Calculated properties

| Compound | Space group | System | Theory | Result |
|---|---|---|---|---|
| Mo2S5TeW | No. 8 | sheet, 1 layer | rVV10 | formation energy per atom -0.7 eV atom⁻¹ |
| BiP4S4Sb3 | No. 1 | - | evGW@r²SCAN | calculated VBM–CBM gap 1.8 eV |
| FeGeY(100) surface | No. 139 | 6.0 Å film | DFT-r2SCAN | DOS within ~0.2 eV of EF 0.718 states/eV per atom; spin polarisation near the Fermi level -26.71 %; largest local magnetic moment (spin contribution) 2.339 μ_B |
| Cu3Zn(10-10) surface | No. 194 | 8.8 Å film | DFT-r2SCAN | mean nearest-neighbor separation 2.511 Å; slab thickness d between the centres of the outermost atoms 7.374 Å; smallest interatomic separation 2.467 Å |